Computed values

Calculations on the etch step *IrCl3 + *Cl → IrCl4(g) (the Ir is an adatom, and takes Cl from the terrace) on Ir(111) with its terrace covered by 1.0 Cl per nm² (simulation cell with a 1.02 nm² cross-section parallel to the surface) with rev-vdW-DF2//r2SCAN+rVV10 (remark: not checked against measurements; the open-shell product is less sure) yield a ΔE to the separated products of 4.62 eV and a desorption energy of the gaseous reaction product of 4.63 eV.

With ωB97X-D3(BJ), we obtain for gaseous Al(NCO)2 (name: bis(isocyanato)aluminium) an Al Hirshfeld charge of 0.58 e, a Hirshfeld charge on each isocyanato ligand of -0.29 e, a Hirshfeld ρ_s(Al) of 0.83 and a Hirshfeld spin population on each isocyanato ligand of 0.09.

Calculations on diffusion of the Mo self-interstitial along the coincidence interface of tetragonal MoSi2(110) with Ti(0001) (4:9 surface cells in registry, relative rotation 0.1°, titanium strained by 2.8% and 2.5%) with DFT (PBEsol) (remark: the same calculation in r2SCAN missed its lab check; an idealized interface; metastable, as the host can rebuild around the defect) yield a migration barrier along [-111] of 0.70 eV, an in-plane migration barrier perpendicular to [-111] of 0.70 eV, an excess migration barrier over bulk for the easiest direction of -0.53 eV and a migration barrier in the easiest direction minus the bulk's, plus the segregation energy of -6.44 eV.

Calculations on a Ga atom (neighbours O at 1.88, 1.91, 1.95, 1.95 and 2.06 Å; nearest metal Ga at 2.87 Å; 3.17 Å from the defect) at interstitial H (charge 0; as unbonded H; nearest metals Ga at 2.6 Å, Ga at 2.9 Å, Ga at 2.9 Å, Ga at 2.9 Å and Ga at 3.0 Å) in Ga2O3 in the amorphous state with LAK on r2SCAN geometries (remark: a learned potential made the glass; the structure isn't a minimum in HSE06; this form is never the stable one in HSE06) yield a N_s↑ − N_s↓ in the atom's PAW sphere of -0.001 electrons, a p-projected spin density integrated over the atomic PAW sphere of -0.001 electrons and a d contribution to the atomic spin moment inside the PAW sphere of 0.000 electrons.

Calculations on SiCl4 on non-crystalline HfO2 with 6.7 F per nm² (molecular adsorbate, areal density 0.84 nm⁻²) with rev-vdW-DF2//r2SCAN+rVV10 (remark: not checked against measurements; one small patch, and a learned potential made the glass; the surface is metastable, as it has a lower form; at best metastable, as a reacted form is lower in r2SCAN+rVV10) yield an adsorption energy (negative if bound) of -0.60 eV.

Calculations on the reaction MoCpN(CO)* → MoCp(CO)* + N* on Mo(110) with harmonic transition-state theory on rev-vdW-DF2 (remark: this method missed its lab check on barriers; close to its periodic image, so may depend on the cell's size) yield a log10 k_b (s⁻¹ per site, unit coverages) at 300 °C of 9.3.

With scalar-relativistic PBE0, we obtain for an isolated neutral Te–Ta atom pair (lowest state found, referenced to the free atoms) (remark: not checked against measurements; lacks spin-orbit coupling, which matters here) a V(r = 1.8 Å) of 7.479 eV, a V(r = 2 Å) of 0.097 eV and a V(r = 2.2 Å) of -2.971 eV.

Calculations on the aqueous conversion of [Co(C5H8NO2)(H2O)4]⁺ (octahedral, quartet, ligand bound by 1 amine N and 1 carboxyl O) to [Co(C5H8NO2)(H2O)3]⁺ (trigonal bipyramidal, quartet, ligand bound by 1 amine N and 1 carboxyl O) (balanced by liquid water; ligand, in any protonation state: L-prolinate) with LC-ωPBE-D3(BJ)/SMD//B3LYP-D4 with no outer waters (remark: not checked against measurements) yield a standard Gibbs energy difference (products − reactants) at 25 °C of 11.4 kJ mol⁻¹.

Calculations on vanadium at the silicon position adjacent to interstitial hydrogen in 4H-SiC (4H polytype, charge +1, C1 but nearly Cs symmetry, local vibrational mode: the 2nd highest of 2) with DFT (r2SCAN) (remark: may lie within the host's longitudinal optical band) yield a mode kinetic energy fraction on the defect H of 0.39, a fraction of the mode's kinetic energy on a C atom 1.09 Å from the defect's H atom of 0.33 and a polar angle θ of the displacement relative to c (defect H) of 70 °.

With LAK on r2SCAN geometries, we obtain for an O atom (bonded to 1 In, 1 Ga and 2 Zn; 3.65 Å from the defect) at interstitial H (charge -1; as a hydroxyl; nearest metals Ga at 2.5 Å, Ga at 2.6 Å, Zn at 2.7 Å, Zn at 2.7 Å and Zn at 3.0 Å) in amorphous oxide with a metal composition of In:Ga:Zn = 2:1:2 (remark: such values missed their lab check; a learned potential made the glass; it may ionize in a larger cell; metals trap two of the electrons, and in HSE06 such forms are almost never as stable as charge +1; includes a lasting rearrangement of the glass) a nuclear quadrupole coupling constant C_Q of ¹⁷O of 3.59 MHz.

Calculations on an isolated pair of neutral Sr and I atoms (lowest electronic state found, relative to the separate atoms) with scalar-relativistic r2SCAN (remark: not checked against measurements) yield a V(r = 0.35 Å) of 7991.7 eV, a V(r = 0.4 Å) of 5493.3 eV, a V(r = 0.45 Å) of 3914.5 eV, a V(r = 0.5 Å) of 2896.5 eV, a V(r = 0.6 Å) of 1690.4 eV and a V(r = 0.7 Å) of 1010.6 eV.

Calculations on L12 VRh3 with r2SCAN with spin–orbit coupling (remark: not checked against measurements) yield a squared Drude plasma energy of 31.3 eV².

Calculations on CF3CF2CH3 → CH3CFCF3 + F (gas phase) (parent molecule: 1,1,1,2,2-pentafluoropropane) with ωB97M-V//ωB97X-D3(BJ) (remark: not checked against measurements) yield a BDE at 0 K of 5.10 eV.

Calculations on adsorbed AlH(CH3)Cl on the Al-terminated γ-TiAl(110) surface with rev-vdW-DF2 yield a nearest-neighbour distance from adsorbate Al to surface Al of 2.66 Å, a d_min(Al–Ti), adsorbate Al to surface Ti of 2.82 Å, a d_min(Cl–Al), adsorbate Cl to surface Al of 2.37 Å, a d_min(H–Al), adsorbate H to surface Al of 1.74 Å, an Al-C bond length of the adsorbed species of 1.98 Å and a C-H bond length of the adsorbed species of 1.10 Å.

With RPBE + transition-state theory with r2SCAN vibrations, we obtain for the Pt monovacancy on I4/mmm Pt2Si(101) with Pt termination (unreconstructed surface, lowest-energy termination) (remark: the same calculation in r2SCAN missed its lab check on pure metals' adatoms; this ideal face wouldn't be stable in equilibrium) a lg D_defect (D in cm²/s, 300 °C, along [010]) of -9.1.

Calculations on the reaction N-H* + GeH4 → N-GeH3* + H2 on amorphous Si3N4 with surface densities of 4.3 NH2 and 4.3 NH per nm² (cell footprint 1.16 nm²) with r2SCAN+rVV10 (remark: one patch of a glass that a learned potential made; the slab has a lower form) yield a Bader charge on the reacting N atom in the transition state of -1.62 e and a Bader charge on the reacting Ge atom in the transition state of 1.52 e.

With rev-vdW-DF2, we obtain for the reaction CuCl* + SiH3* → Cu* + SiH3Cl* on Cu(111) (remark: this method missed its lab check; the saddle is only one stage's, and another may be higher; DFT didn't follow the whole path) a barrier height from the separately adsorbed reactants of 0.56 eV.

Calculations on wurtzite AlN co-doped with Ca (8.33% of cation sites) and Zr (8.33% of cation sites) ((0001) epitaxial film, +2% biaxial strain, alloy modeled by one Al40Ca4Zr4N48 SQS) with HSE06 on r2SCAN+rVV10 geometries (remark: this method missed its lab check) yield a computed band gap (counting any defect levels) of 3.44 eV.

Calculations on the cleavage of the Si–Sn bond by aqueous OH⁻ in the SiF3-SnH3 cluster model of SiGeSn (with 3 extra explicit water molecules and 1 M etchant, via an associative route) with ωB97M-V/C-PCM//B3LYP-D4 (remark: this method missed its lab check; in ωB97M-V/SMD it lies below a neighboring minimum, so is no barrier from that side) yield a G(TS4) − G(separated reactants) for H transfer at 25 °C of -85.9 kJ mol⁻¹.

With DFT (PBEsol), we obtain for tungsten cluster (n = 6) on a monolayer MoSe2 support (prior to any reaction with the substrate) (remark: the same calculation in r2SCAN+rVV10 missed its lab check) an energy of the heaped or upright form less the flat-lying form of -3.27 eV.

With r2SCAN ΔSCF, we obtain for an O atom (neighbours Ga at 1.89 Å (which has 4 O), Zn at 2.08 Å (4 O), In at 2.14 Å (6 O), In at 2.40 Å (6 O)) in amorphous oxide with a metal composition of In:Ga:Zn = 4:1:1 (pristine, quenched model 3) (remark: not checked against measurements; a learned potential made the glass) an oxygen 1s core-level binding energy minus its mean value in the film without defects of 0.86 eV.

With harmonic transition-state theory on optB88-vdW//rev-vdW-DF2, we obtain for the surface reaction Al(CH3)_ad → Al_ad + CH3_ad on Rh(211) (remark: the same calculation in rev-vdW-DF2 missed its lab check on barriers) a log10 k_f(200 °C) in s⁻¹ of 7.7, a log10 k_f(300 °C) in s⁻¹ of 8.4, a log10 k_f(400 °C) in s⁻¹ of 8.9 and a log10 k_b (s⁻¹ per site, unit coverages) at 300 °C of 9.0.

With B2GP-PLYP-D3(BJ)//ωB97X-D3(BJ), we obtain for the gas-phase ion-pair formation e⁻ + InH(OMe)2 → In(OMe)2⁺ + H⁻ + e⁻ (remark: not checked against measurements) a thermodynamic threshold energy at 0 K of 9.64 eV.

Calculations on dissociation of adsorbed SiHI2 into SiI2* and H* on Si-terminated Mo3Si(110) with rev-vdW-DF2 (remark: not checked against measurements) yield a ΔE_r (each adsorbed species calculated separately) of 0.18 eV.